tungsten [Im-3m, No. 229], foreign Ru atom on the (110) crystal face, stepped (5 4 -1) surface without reconstruction, 11.6 Å terraces, step edges parallel to [1-11] and decorated with Ru adatoms 8.2 Å apart
functional: RPBE on rescaled PBEsol geometries
magnetic moment on the Ru atom: 0.0 μB